Computed values

bare W(100) surface, one impact of a neutral 8 eV He atom, incident along the normal, on a line that passes 0.81 Å from W at the top and 1.67 Å from W 1.5 Å below the top, slab at 0 K, at the moment of the greatest force on the projectile by r2SCAN molecular dynamics (remark: one trajectory, not a mean) -> force on the projectile 24.2 eV/Å, distance from the projectile to the nearest W atom 1.32 Å, depth of the projectile (below the host's highest atom, negative above it) -0.94 Å, kinetic energy of the projectile 2.22 eV
interstitial O near the interface of SiO2 on Si(001) under 1.5% biaxial compression, on the a-SiO₂ side, 6.0 Å from interface 1, bonds to Si: 2 at charge 0, 2 at charge -2 by DFT-HSE06 (remark: one site in one model; the defect moves or rebonds away from this site) -> net spin moment (charge state 0) 0.00 μB, length of the O atom's shortest bond, to Si (charge state 0) 1.615 Å, intrinsic atomic orbital (IAO) charge of the O atom (charge state 0) -0.93 e
MeSH adsorbed on bare Ru(0001), coverage 0.99 per nm², reacted: split into CH3S (on Ru) and H (on Ru), 1 S-H bond opened by rev-vdW-DF2 (remark: the same calculation in r2SCAN+rVV10 missed its lab check; other products may be lower) -> reactive adsorption energy from the gas (negative if exothermic) -2.94 eV
octafluorocyclobutane adsorbed on bare Ir(111), adsorbed as the whole molecule, 0.98 per square nanometre by vdW-DF2 (remark: the same calculation in r2SCAN+rVV10 missed its lab check) -> adsorption energy (negative if bound) -0.33 eV
amorphous Si₃N₄ with 4.3 NH₂ and 4.3 NH per 100 Å² of surface, reaction N-H* + WF6 → N-WF5* + HF at a full inhibitor layer of acetylacetone (enol) (bound by Hacac + NH2* → C5H7O2* + NH3; 3.4 per nm²), 1.16 nm² supercell by r2SCAN+rVV10 (remark: not checked against measurements; a structure isn't fully relaxed; from a constrained structure, not a true saddle; its edge-sharing tetrahedra may be unusually reactive; one patch of a glass that a learned potential made; the slab has a lower form) -> transition-state energy (relative to the separated reactants) 3.31 eV, activation barrier (from the adsorbed state) 3.64 eV, shift of the transition-state energy by the inhibitor (inhibited less uninhibited surface, each at its best site) 3.75 eV
isolated neutral Pd–Ag atom pair, lowest electronic state found, head-on collision, vs. center-of-mass energy by scalar-relativistic LDA (remark: not checked against measurements) -> distance of closest approach (at 1 eV) 1.938 Å, distance of closest approach (at 3 eV) 1.843 Å, distance of closest approach (at 10 eV) 1.663 Å, distance of closest approach (at 30 eV) 1.449 Å, distance of closest approach (at 100 eV) 1.185 Å, distance of closest approach (at 300 eV) 0.935 Å
bare TiSi₂ (001) substrate (C54 phase), surface Si atom (bonded to 2 Si and 4 Ti, and to S of the adsorbate; 0.2 Å above the adsorbate-free surface's top heavy atom) beside reacted SF6 (split into F3S (on Si) and 3 × F (on Ti)), coverage 0.64 × 10¹⁴ cm⁻² by r2SCAN+rVV10 (remark: the thin slab distorts; the surface is metastable, as it has a lower form; other products may be lower) -> shortest bond length Si-Si 2.55 Å, longest bond length Si-Si 2.57 Å, shortest bond length Si-Ti 2.65 Å, longest bond length Si-Ti 2.92 Å, bond length Si-S (to the adsorbate) 2.52 Å
reaction Ni(tmeda)Cl* → NiCl* + tmeda* on Ni-terminated δ-Ni2Si(100) (axes b < a < c), tmeda: tetramethylethylenediamine by harmonic transition-state theory on rev-vdW-DF2 (remark: this method missed its lab check on barriers; the barrier may be far too high, as the path may not begin at the reactant's lowest pose) -> log10 of the forward rate constant in s⁻¹ (200 °C) 7.8, log10 of the forward rate constant in s⁻¹ (300 °C) 8.7, log10 of the forward rate constant in s⁻¹ (400 °C) 9.3, log10 of the backward rate constant in s⁻¹ (300 °C, per site at unit coverages) 5.0
amorphous Al₂O₃ with 7.2×10¹⁴ OH/cm², reaction O-H* + MoOF4 → O-MoOF3* + HF at a full inhibitor layer of (dimethylamino)trimethylsilane (bound by SiMe3(NMe2) + H* → SiC3H9* + C2H7N; 2.7 per nm²), less one molecule per cell,, supercell area 1.11 nm², p_gas = 10 Pa by transition-state theory on optB88-vdW//r2SCAN+rVV10 (remark: not checked against measurements; one patch of a glass that a learned potential made; the slab has a lower form; with estimated vibrations) -> Arrhenius activation energy of the reaction from the adsorbed state (400 °C) 0.71 eV, log10 of the rate constant of the reaction from the adsorbed state in s⁻¹ (400 °C) 8.0, log10 of the reverse rate constant in s⁻¹ (400 °C) 3.1, Arrhenius activation energy of desorption of the gaseous product (400 °C) 0.89 eV, log10 of the rate constant of desorption of the gaseous product in s⁻¹ (400 °C) 7.5, log10 of the reaction probability per collision (400 °C) 0.0
the 180° domain wall on (10-10) in wurtzite MgTe, the zigzag inversion boundary IDB*, at -3% biaxial strain across the polar axis by r2SCAN+rVV10 -> mean bond length of Mg (inside a domain) 2.759 Å, mean bond length of Mg (at the wall) 2.753 Å, mean bond length of Mg (at the moving wall's transition state) 2.732 Å
alpha-quartz SiO₂, tin dopant on a silicon site (SnSi), charge -1, spin 1/2, about C1 symmetry, nucleus: Sn with 4 O at 1.98 to 2.07 Å, part of the defect and with the most spin by DFT-HSE06 (remark: a lower, rearranged state exists; the isotropic part lacks core polarization) -> isotropic ¹¹⁹Sn hyperfine coupling a -14667 MHz, axial ¹¹⁹Sn hyperfine coupling b (A∥ = a + 2b) -178 MHz
gaseous [BH2Me]2 by PBE0-D3(BJ) -> dipole moment 0.00 D, HOMO energy -8.84 eV, calculated HOMO-LUMO gap 8.55 eV, zero-point energy 317.0 kJ/mol, standard entropy at 298 K 309 J/(mol K), harmonic wavenumber of the strongest infrared band 1724 cm-1
the gas-phase dissociative electron attachment e⁻ + CF3CH2I → CF3CHI + H⁻, parent molecule: 1,1,1-trifluoro-2-iodoethane by ωB97M-V//ωB97X-D3(BJ) (remark: not checked against measurements) -> thermochemical threshold energy at 0 K 3.50 eV
CH₃CH₂CH₂C(ads) → CH₃CH₂CHC(ads) + H(ads) on the Ni(111) surface by harmonic transition-state theory on RPBE//rev-vdW-DF2 -> log10 of the forward rate constant in s⁻¹ (200 °C) 4.1, log10 of the forward rate constant in s⁻¹ (300 °C) 5.7, log10 of the forward rate constant in s⁻¹ (400 °C) 6.8, log10 of the backward rate constant in s⁻¹ (300 °C, per site at unit coverages) 7.0
the gas-phase reaction SeH(OiPr) → SeH + OiPr by a collision-limit estimate on CCSD(T)//PBE0-D3(BJ) (remark: not checked against measurements) -> log10 of an upper bound on the high-pressure rate constant in s⁻¹ (200 °C) -6.8, log10 of an upper bound on the high-pressure rate constant in s⁻¹ (300 °C) -2.6, log10 of an upper bound on the high-pressure rate constant in s⁻¹ (400 °C) 0.4
m-HfO₂, rhodium dopant on a hafnium site (RhHf), defect charge of -3 by DFT-r2SCAN (remark: such values missed their lab check) -> initial-state O 1s binding-energy shift from the perfect crystal (one atom 3.1 Å from the defect's centre, the highest in value of 3 sorts there) -0.60 eV, initial-state O 1s binding-energy shift from the perfect crystal (one atom 3.2 Å from the defect's centre, the lower in value of 2 sorts there) -1.34 eV, initial-state O 1s binding-energy shift from the perfect crystal (one atom 3.2 Å from the defect's centre, the higher in value of 2 sorts there) -0.51 eV, initial-state O 1s binding-energy shift from the perfect crystal (one atom 3.6 Å from the defect's centre) -0.53 eV
a-InGaZnO₄ at a low density of 5.53 g/cm³, O atom (bonded to 2 Ga and 1 Zn; 3.97 Å from the defect) at an O vacancy (charge +2; the missing O was bonded to 2 In and 1 Ga; nearest metals In at 2.2 Å, Ga at 2.3 Å, In at 2.4 Å, In at 3.3 Å and Ga at 3.6 Å) by LAK on r2SCAN geometries (remark: such values missed their lab check; a learned potential made the glass) -> quadrupole coupling C_Q of ¹⁷O 5.46 MHz
oxygen vacancy (V_O) in amorphous indium gallium zinc oxide with In:Ga:Zn = 1:1:2, structure 5, 162 atoms per cell by DD-PBE0 + transition-state theory with r2SCAN prefactors (remark: a learned potential made the glass; not checked against measurements) -> log10 of the defect's diffusivity in cm²/s (at 100 °C, Fermi level at the conduction band minimum, with trapping at charge 0) -33.4, log10 of the defect's diffusivity in cm²/s (at 200 °C, Fermi level at the conduction band minimum, with trapping at charge 0) -26.3, log10 of the defect's diffusivity in cm²/s (at 300 °C, Fermi level at the conduction band minimum, with trapping at charge 0) -21.6, log10 of the defect's diffusivity in cm²/s (at 400 °C, Fermi level at the conduction band minimum, with trapping at charge 0) -18.3
3C-SiC (F-43m), Pd on Si's site, charge +2, no free-carrier scattering, 1e20 defects/cm³, 300 K, relaxation-time approximation by r2SCAN + T-matrix and Boltzmann transport (remark: this method missed its lab check on dopants that give free carriers; the defect's scattering is probably a little low; may not be converged in the phonon mesh) -> phonon frequency (below which 50% of the heat is carried) 2.2 THz, phonon mean free path (below which 50% of the heat is carried) 1500 nm
Ga-Zn-O in the amorphous phase (Ga:Zn at. ratio 2:1), Ga atom (bonded to 5 O; to 4 O without the defect; 2.67 Å from the defect) at interstitial H (charge +1; as a hydroxyl; nearest metals Zn at 2.2 Å, Zn at 2.4 Å, Zn at 2.5 Å, Ga at 2.7 Å and Zn at 2.9 Å) by DFT-r2SCAN (remark: not checked against measurements; a learned potential made the glass; without the cell's charged background, about 0.2 eV higher per unit of positive charge; with the core hole its sign may differ) -> initial-state Ga 1s binding-energy shift (relative to its element's mean in the defect-free film) -0.06 eV, initial-state Ga 1s binding-energy shift (relative to the same atom without the defect) 0.12 eV
an O vacancy in a stack of monoclinic HfO2(010) between W(110) electrodes with 5.6 more O per nm², 7.3 Å from the electrode's outer plane at interface 2, in the monoclinic HfO2, at a site bonded to 3 Hf, 9.4×10¹³ per cm² by DFT-HSE06 (remark: one site in one model; another charge is nearly as low) -> charge state at the electrode's Fermi level 1 e, number of Bader electrons that the electrode gains from the defect 0.40, shortest distance across the vacancy, Hf-Hf 3.44 Å
bare Mo(110) surface, reaction Ta(NtBu)(NMe2)3 → Ta(NtBu)(NMe2)2* + NMe2* (Ta(NtBu)(NMe2)3 = (tert-butylimido)tris(dimethylamido)tantalum), supercell area 1.12 nm², p_gas = 10 Pa by transition-state theory on optB88-vdW//r2SCAN+rVV10 (remark: r2SCAN+rVV10 missed its lab check on sticking probabilities) -> log10 of the rate constant of the reaction from the adsorbed state in s⁻¹ (250 °C) 11.0
ferroelectric LiNbO₃, gallium dopant on a niobium site (GaNb) by DFT-HSE06 (remark: a further charge may be stable) -> lowest stable charge -2 e
Si-terminated CoSi₂(111) slab with adsorbed cyclo[CH(SiI)CHCHCHCH] by rev-vdW-DF2 -> shortest bond from adsorbate Si to surface Co 2.25 Å, shortest bond from adsorbate Si to surface Si 2.29 Å, shortest bond from adsorbate C to surface Si 2.02 Å, I-Si bond length within the adsorbate 2.50 Å, Si-C bond length within the adsorbate 1.91 Å, longest C-C bond length within the adsorbate 1.56 Å